compound  space group  case  method  result
B1 Pt2  No. 58  -  SG4  volume 13 Å³/atom
AuZn3  P63/mmc  -  r2SCAN+SOC  density of states within about 0.2 eV of the Fermi level 0.212 states/eV per atom
Bi1 In2 Pd1 Sn1  No. 156  -  HSE06  lowest optical phonon at the zone centre (negative if imaginary) 51.37 cm⁻¹
Ca1 Cu1 Se3 Y1  No. 63  -  HSE06  energy of formation -1.7 eV/atom
Mg3PCl3  Pm-3m  -  PBEsol  mean electron mass 0.35 m_e
Al5As2Sb3  R-3m  -3% biaxial strain in the (11-20) plane  PET-OMAD-S (machine-learned potential)  lowest optical phonon at the zone centre (negative if imaginary) 52.73 cm⁻¹
Fe1 V2 W1  No. 123  -  SCAN  density of states within about 0.4 eV of the Fermi level 0.700 states/eV per atom
ordered Zn₀.₅Mg₀.₅  No. 166  -  BEEF-vdW  density of states within about 0.2 eV of the Fermi level 0.426 states/eV per atom; Drude plasma energy (mean over directions) 8.749 eV; Drude plasma energy (in the basal plane) 8.945 eV; Drude plasma energy (along c) 8.342 eV; resistivity times mean free path, ρλ (mean over directions) 8.004 10⁻¹⁶ Ω m²; resistivity times mean free path, ρλ (in the basal plane) 7.745 10⁻¹⁶ Ω m²
Al3 Ni1 W2  No. 166  -1.5% strain applied along the [0001] axis  HSE06  lowest optical phonon at the zone centre (negative if imaginary) 118.3 cm⁻¹
In1 Nb1 O6 Sr2  No. 225  -  optB88-vdW  energy of formation -2.9 eV/atom
W4TiN5  P-6m2  -  WC  density of states within about 0.2 eV of the Fermi level 0.385 states/eV per atom
Cs2 Mg1 Pb1 Te4  No. 121  -  rMS-RPBEl  hole mass (harmonic mean over directions) 0.734 m_e
TiZrSnS6  Cm  +0.8% biaxial strain in the (001) plane  LDA  theoretical band gap 0.4 eV
H1 Na1 Se1 Zn1  No. 166  -0.75% (112̄0) biaxial strain  rev-vdW-DF2  energy relative to the unstrained cell 0.408 meV/atom; mean in-plane stress, positive in tension -0.470 GPa
Ag1 Al1 Se3 Zn1  No. 8  -  MACE-MPA-0 (machine-learned potential)  energy of formation -0.6 eV/atom
Ta2 Ti5  No. 139  -  r2SCAN+D3(BJ)-ATM  energy of formation 0.1 eV/atom